Simulation summary

HSE06 (partly with r2SCAN force constants) + T-matrix and Boltzmann transport predicts that Sb on the Ga site (SbGa) in indium gallium zinc oxide (ZnInGaO₄) (R3m, #160) (ordered model, charge +2, no free-carrier scattering, 1e20 defects/cm³, 300 K, relaxation-time approximation) (remark: the same calculation in r2SCAN missed its lab check on dopants that give free carriers; the defect's scattering is probably a little low; the real, disordered material conducts heat much less well) has a phonon mean free path at 50% cumulative thermal conductivity of 180 nm.